Computed values

Q: What does r2SCAN give for RhPd14Zn (Amm2)?
A: The net magnetization is 0.38 μB/atom.

Task: estimate the r2SCAN result for CeCuTeS (P21/c).
Answer: net magnetization 0.25 μB/atom

Q: What does r2SCAN give for Zn5CuFe4 (P4/mmm)?
A: The net magnetization is 0.00 μB/atom.

Task: estimate the r2SCAN result for MnZr10Sb5 (I422).
Answer: net magnetization 0.00 μB/atom

Task: estimate the r2SCAN+rVV10 result for UCsSe2 (P63/mmc).
Answer: net magnetization 0.75 μB/atom

Q: What does r2SCAN give for PtCo2Sc6 (Immm)?
A: The net magnetization is 0.00 μB/atom.

Task: estimate the r2SCAN result for PuLi2Rb3F9 (P-3m1).
Answer: net magnetization 0.27 μB/atom

Task: estimate the r2SCAN+rVV10 result for CrTeSe (P3m1).
Answer: net magnetization 0.83 μB/atom

Q: What does r2SCAN give for Mn4Ta3Hf (P4/mmm)?
A: The net magnetization is 0.03 μB/atom.

Task: estimate the r2SCAN+rVV10 result for Ba2CrS4 (Pnma).
Answer: net magnetization 0.29 μB/atom

Q: What does r2SCAN give for Co3Fe5 (C2)?
A: The net magnetization is 2.42 μB/atom.

Q: What does r2SCAN give for AlAgCsF6 (Pnma)?
A: The net magnetization is 0.00 μB/atom.

Q: What does r2SCAN+U+rVV10 give for Co2Cs2Cl7 (C2/m)?
A: The net magnetization is 0.00 μB/atom.

Q: What does r2SCAN give for NiPd6Zn (P4/mmm)?
A: The net magnetization is 0.27 μB/atom.

Q: What does r2SCAN+rVV10 give for V2NbSe6 (C2/m)?
A: The net magnetization is 0.32 μB/atom.

Q: What does r2SCAN+rVV10 give for TcRb2I2Cl4 (I4/mmm)?
A: The net magnetization is 0.00 μB/atom.